Calculated properties

SnCdSeTe [#160] by DFT-LDA → cell volume per atom 26 A^3/atom
Pb3Ga5 [#21] by DFT (PBEsol) → cell volume per atom 23 A^3/atom